Computed values

Calculations on the Li<sub>As</sub> defect in tetragonal niobium arsenide [I4<sub>1</sub>md] (1 in 18) with r²SCAN yield a unit-cell parameter a of 3.461 angstrom, a lattice parameter c of 11.76 angstrom, a mean dopant-site bond length (CN = 6) of 2.707 angstrom and a volume change per atom of 0.083 %. With r²SCAN, we obtain for the Zn<sub>In</sub> defect in monoclinic Au<sub>3</sub>Ag<sub>7</sub>In<sub>2</sub> [P2/m] (1 in 4) a unit-cell parameter a of 4.036 angstrom, a unit-cell parameter b of 4.120 angstrom, a lattice parameter c of 14.10 angstrom, a mean dopant-site bond length (CN = 8) of 2.709 angstrom and a volume change per atom of -2.008 %. With r2SCAN+rVV10, we obtain for the O<sub>N</sub> defect (3-fold site) in hexagonal ditungsten trinitride [P6<sub>3</sub>/mmc] (1 in 24) a unit-cell parameter a of 2.885 angstrom, a lattice parameter c of 15.41 angstrom, a mean dopant-site bond length (CN = 3) of 2.057 angstrom and a volume change per atom of -0.082 %. With HSE06, we obtain for Na substituting for Li in LiScIrSb [F-43m] (12.5% Na) a unit-cell parameter a of 6.414 angstrom, a mean dopant-site bond length (CN = 8) of 2.812 angstrom and a volume change per atom of 1.047 %.